{"compound": "Ag(100)|NiO|MgO at −0.95% strain", "method": "PBE", "workfunction [eV]": 3.56, "ordering energy E_ord [meV]": 146, "stress in the film [N/m]": 0.427, "work of separation [J/m^2]": 0.852}